{"formula": "Au2NaKTe2", "sg": "Amm2, orthorhombic", "xc": "r2SCAN+D3(BJ)", "cell volume per atom [A^3/atom]": 31.2}
{"formula": "Al4P2BiSb", "sg": "P-4m2, tetragonal", "xc": "PET-OMAD-S (machine-learned potential)", "formation energy per atom [eV atom⁻¹]": -0.21}
{"formula": "BiGeTe2", "sg": "R-3m, rhombohedral", "xc": "MACE-MPA-0 (machine-learned potential)", "second-order elastic constant C44 [GPa]": 38.67, "Poisson's ratio ν_H in the Hill approximation": 0.312, "longitudinal wave speed c_L in a polycrystal [km s⁻¹]": 3.075, "shear sound speed (polycrystalline) [km s⁻¹]": 1.608, "Debye characteristic temperature from elastic data [K]": 171.4}
{"formula": "ScGa2AlN4", "sg": "Amm2", "case": "+0.75% uniaxial strain along [100]", "xc": "WC", "strain energy per atom [meV/atom]": 0.466, "uniaxial stress σ (positive in tension) [GPa]": 1.693}